## tetragonal intermetallic CaNb2In4 (I4/mmm)
DFT-PBEsol results
near-Fermi-level density of states (DOS, window half-width ≈ 0.2 eV): 0.669 states/eV per atom
isotropic shear modulus μ (Hill approximation): 51.99 GPa
modulus of elasticity (Hill average): 131.7 GPa
stiffness matrix element C11: 138.1 GPa
stiffness matrix element C12: 85.21 GPa
stiffness matrix element C13: 59.87 GPa

## monoclinic GaSbSeTe2 (C2)
DFT-PBEsol results
near-Fermi-level density of states (DOS, window half-width ≈ 0.2 eV): 0.233 states/eV per atom

## K4PtP2 (R-3m)
rSCAN results
near-Fermi-level density of states (DOS, window half-width ≈ 0.2 eV): 0.851 states/eV per atom

## Y2RuNiGe4 (Amm2)
DFT (LDA) results
near-Fermi-level density of states (DOS, window half-width ≈ 0.2 eV): 0.527 states/eV per atom

## tetragonal intermetallic FePd7 (I4/mmm)
DFT (LDA) results
near-Fermi-level density of states (DOS, window half-width ≈ 0.2 eV): 2.287 states/eV per atom
largest local spin magnetic moment μ_spin: 0.000 μ_B
spin polarisation of the electronic states near the Fermi level: -22.91 %

## tetragonal intermetallic Co3InSn2 (P4mm)
SCAN+rVV10 results
near-Fermi-level density of states (DOS, window half-width ≈ 0.2 eV): 0.636 states/eV per atom
spin polarisation of the electronic states near the Fermi level: -57.00 %
largest local spin magnetic moment μ_spin: 1.827 μ_B

## TaAu3 (Fm-3m)
DFT-PBEsol results
near-Fermi-level density of states (DOS, window half-width ≈ 0.2 eV): 0.407 states/eV per atom
average band velocity magnitude at EF: 5.897 10⁵ m/s

## tetragonal intermetallic Sc4TiCd5 (P4/mmm)
WC results
near-Fermi-level density of states (DOS, window half-width ≈ 0.2 eV): 1.032 states/eV per atom
spin polarisation of the electronic states near the Fermi level: 3.14 %
largest local spin magnetic moment μ_spin: 0.785 μ_B